Computed values

Compound & Space group & System & experimental value & Method & Remark & Computed band-gap energy [eV] \\
\hline
Ga$_3$In$_2$P$_5$ & C2 & - & Ga0.6In0.4P (alloy, F-43m): optical gap = 1.85 eV (continuous film 3-3.5 nm thick on GaP(111), made by In ion implantation and annealing, optical absorption edge extrapolation) & PBE+D3 & - & 1.19 \\
SiO2 & Fd-3m & +0.5% biaxial strain in the (111) plane & unstrained SiO2 (phase not stated): band gap = 9.0 eV (300 K) & PBE0@PBE & - & 7.92 \\
Ga$_4$As$_3$Sb & Amm2 & keeping the Ga$_4$P$_3$Sb lattice & GaAs0.75Sb0.25 (alloy, F-43m): band gap = 1.08 eV (film, 300 K, photoemission) & GGA-PBEsol & doubtful: the gap is so narrow that the bands may be crossed or inverted & 0.11 \\
Mo$_4$SSe$_7$ & Cm & P = 4 GPa & - & DFT-LDA & - & 0.44 \\
Mg3SSeTe & P3m1 & - & - & GW (G0W0@PBE) & - & 2.78 \\
V$_2$Ti$_2$WC$_5$ & R3m & under biaxial strain of +1.6% in the (0001) plane & - & GGA-PBE & - & 0.00 \\
CoZnAsBr & R3m & -1.2% biaxial strain in the (0001) plane & - & GGA-PBEsol & - & 0.00 \\
Zn$_2$AuMn$_3$ & Cmmm & uniaxial strain ε = -1.6% along [001] & - & WC & - & 0.00 \\
GaInCu$_2$O$_4$ & P-3m1 & - & - & HSE & - & 1.93 \\
InGaS2 & - & sheet & - & GGA-PBEsol & - & 2.04 \\
Pt$_3$PdGe$_2$Si$_2$ & Pm & - & - & DFT-LDA & - & 0.00 \\
fluorite CdF$_2$ & Fm-3m & under biaxial strain of +1.6% in the (111) plane & unstrained CdF2 (Fm-3m): band gap = 8.0 eV (approximate) & DFT-LDA & - & 2.93 \\
Sc$_2$LuLaO$_6$ & P-3m1 & - & - & GGA-PBE & - & 3.13 \\
Bi$_2$Na$_3$ & C2/c & under uniaxial strain of +2.4% in the [100] direction, other dimensions fixed & - & r²SCAN & - & 0.00 \\
Sn$_2$CSi & P3m1 & uniaxial strain ε = +2.4% along [0001] & - & r²SCAN & - & 0.00 \\
PtK$_2$Si$_2$ & P-3m1 & - & - & r²SCAN & - & 0.00 \\